Simulation summary

We ran PET-OMat-S (machine-learned potential) on Sc3Ti5C8 in R-3m (remark: without LO-TO splitting) and found that its top optical phonon is 652 cm-1.
When CsIO3 in R3m is calculated with PBEsol+D3(BJ) (remark: without LO-TO splitting), the top optical phonon is 714 cm-1.
We ran GFN1-xTB (tight binding) on Ir8Ni in I4/mmm (remark: without LO-TO splitting) and found that its top optical phonon is 155 cm-1.
When Au2AlAsSe4 in I-4 is calculated with PET-OMat-S (machine-learned potential) (remark: without LO-TO splitting), the top optical phonon is 311 cm-1.
When Pb4SnS2Se3 in R3m is calculated with PET-OMat-S (machine-learned potential) (remark: without LO-TO splitting), the top optical phonon is 211 cm-1.
When VNi in Pm-3m is calculated with hybrid DFT (HSE06) (remark: without LO-TO splitting), the top optical phonon is 286 cm-1.
When Np in P4/nmm ((001)-plane biaxial strain: +2%) is calculated with CHGNet 0.3.0 (machine-learned potential) (remark: doubtful: it relaxed to a cell whose proportions differ from the given one's by over 8%; without LO-TO splitting), the top optical phonon is 135 cm-1.
When NbCo2Al5 in I4/mmm is calculated with PET-OMat-S (machine-learned potential) (remark: without LO-TO splitting), the top optical phonon is 382 cm-1.